Computed values

Pd₈Al₂Sn [Immm, No. 71] by r²SCAN => electronic density of states N(E_F) with SO coupling 0.31 per eV per atom
Ba₈PtGa₂ [C2/m, No. 12] by r²SCAN => electronic density of states N(E_F) with SO coupling 0.59 per eV per atom